| Compound | System | Method | Remark | Result |
|---|---|---|---|---|
| amorphous InGaZnO4 | O atom (bonded to 1 In, 1 Ga and 2 Zn; 3.44 Å from the defect) at an O vacancy (charge +2; the missing O was bonded to 2 In, 1 Ga and 1 Zn; nearest metals Zn at 2.5 Å, In at 2.5 Å, Ga at 2.7 Å, In at 2.8 Å and Zn at 3.1 Å) | r²SCAN | such values missed their lab check; a learned potential made the glass; the sign means little, as η is near 1 | ¹⁷O quadrupolar coupling constant C_Q -3.13 MHz; quadrupolar asymmetry parameter ηQ 0.98 |
| Si-N bond scission by aqueous H3PO4 in Si(OH)3-NH2 (a model cluster for Si3N4) | 4 further explicit waters, etchant at 1 mol/L, associative path | ωB97M-V/SMD//B3LYP-D4 | this method missed its lab check; the change with temperature is unreliable; ωB97M-V's Si-N barriers are far below those from measured etch rates | activation free energy at 80 °C (largest rise from the reactants or any earlier minimum) 20.4 kJ mol⁻¹; common logarithm of the transition-state theory (TST) rate per bond per second in 1 molar etchant at 80 °C 9.9; activation free energy at 160 °C (largest rise from the reactants or any earlier minimum) 32.1 kJ mol⁻¹; common logarithm of the transition-state theory (TST) rate per bond per second in 1 molar etchant at 160 °C 9.1 |